{"compound": "a-InGaZnO4 obtained at a quenching rate of 270 K ps⁻¹", "system": "Zn atom (bonded to 4 O at 1.96 to 2.01 Å), defect-free, quenched sample 6", "method": "HSE06 on r2SCAN geometries", "remark": "such values missed their lab check; a learned potential made the glass", "nuclear quadrupole coupling constant C_Q of ⁶⁷Zn [MHz]": 24.8}